[r2SCAN] FeRh2Pd (R-3m): reflectance (450 nm) = 69 %, reflectance (550 nm) = 71 %, reflectance (633 nm) = 74 %, reflectance (650 nm) = 74 %
[r2SCAN+rVV10] BaN (C2/m): reflectance (450 nm) = 20 %, reflectance (550 nm) = 22 %, reflectance (633 nm) = 30 %, reflectance (650 nm) = 31 %
[r2SCAN] SrPtZn2 (Pnma): reflectance (450 nm) = 45 %, reflectance (550 nm) = 51 %, reflectance (633 nm) = 56 %, reflectance (650 nm) = 56 %
[r2SCAN] Ba2SrPt2 (C2/m): reflectance (450 nm) = 36 %, reflectance (550 nm) = 36 %, reflectance (633 nm) = 34 %, reflectance (650 nm) = 34 %
[r2SCAN] CeCoGe (P4/nmm): reflectance (450 nm) = 38 %, reflectance (550 nm) = 43 %, reflectance (633 nm) = 54 %, reflectance (650 nm) = 55 %
[r2SCAN] Mg6RhGa2 (P-62m): reflectance (450 nm) = 67 %, reflectance (550 nm) = 69 %, reflectance (633 nm) = 74 %, reflectance (650 nm) = 74 %
[r2SCAN] Ti8CN2 (C2/m): reflectance (450 nm) = 49 %, reflectance (550 nm) = 51 %, reflectance (633 nm) = 51 %, reflectance (650 nm) = 51 %
[r2SCAN] Cu2InSnS4 (I-42m): reflectance (450 nm) = 26 %, reflectance (550 nm) = 23 %, reflectance (633 nm) = 19 %, reflectance (650 nm) = 21 %
[r2SCAN] TiPd8Sb2 (C2/m): reflectance (450 nm) = 58 %, reflectance (550 nm) = 59 %, reflectance (633 nm) = 59 %, reflectance (650 nm) = 58 %
[r2SCAN] Mg8Ir (I4/mmm): reflectance (450 nm) = 72 %, reflectance (550 nm) = 71 %, reflectance (633 nm) = 70 %, reflectance (650 nm) = 70 %
[r2SCAN] Y2NiPtGa4 (Amm2): reflectance (450 nm) = 48 %, reflectance (550 nm) = 53 %, reflectance (633 nm) = 56 %, reflectance (650 nm) = 56 %
[r2SCAN] Sc4Pd2PtAu (R-3m): reflectance (450 nm) = 19 %, reflectance (550 nm) = 39 %, reflectance (633 nm) = 60 %, reflectance (650 nm) = 62 %
[r2SCAN] Nb14IrGa (Cmmm): reflectance (450 nm) = 55 %, reflectance (550 nm) = 62 %, reflectance (633 nm) = 65 %, reflectance (650 nm) = 66 %
[r2SCAN+rVV10] Y5Sb4S (Immm): reflectance (450 nm) = 37 %, reflectance (550 nm) = 37 %, reflectance (633 nm) = 37 %, reflectance (650 nm) = 37 %
[r2SCAN] Ni2RuInB (P4/mmm): reflectance (450 nm) = 44 %, reflectance (550 nm) = 53 %, reflectance (633 nm) = 57 %, reflectance (650 nm) = 59 %
[r2SCAN] Pd4Au5Zn2 (P2/m): reflectance (450 nm) = 53 %, reflectance (550 nm) = 57 %, reflectance (633 nm) = 59 %, reflectance (650 nm) = 59 %
[r2SCAN] TaMnFe2C (P4/mmm): reflectance (450 nm) = 54 %, reflectance (550 nm) = 53 %, reflectance (633 nm) = 55 %, reflectance (650 nm) = 56 %
[r2SCAN] Sc2IrAl (P4/mmm): reflectance (450 nm) = 51 %, reflectance (550 nm) = 52 %, reflectance (633 nm) = 56 %, reflectance (650 nm) = 56 %
[r2SCAN] Pd15AgSn4 (P4/mmm): reflectance (450 nm) = 61 %, reflectance (550 nm) = 66 %, reflectance (633 nm) = 64 %, reflectance (650 nm) = 64 %
[r2SCAN] BaPt4Si12 (Im-3): reflectance (450 nm) = 44 %, reflectance (550 nm) = 41 %, reflectance (633 nm) = 48 %, reflectance (650 nm) = 50 %
[r2SCAN] Li3DySb2 (P-3m1): reflectance (450 nm) = 39 %, reflectance (550 nm) = 42 %, reflectance (633 nm) = 44 %, reflectance (650 nm) = 44 %
[r2SCAN] Nb4BBi2 (I4/m): reflectance (450 nm) = 51 %, reflectance (550 nm) = 54 %, reflectance (633 nm) = 57 %, reflectance (650 nm) = 57 %
[r2SCAN] CrFe3 (Cmmm): reflectance (450 nm) = 57 %, reflectance (550 nm) = 57 %, reflectance (633 nm) = 59 %, reflectance (650 nm) = 59 %
[r2SCAN] FeNi (Pmmn): reflectance (450 nm) = 61 %, reflectance (550 nm) = 60 %, reflectance (633 nm) = 61 %, reflectance (650 nm) = 61 %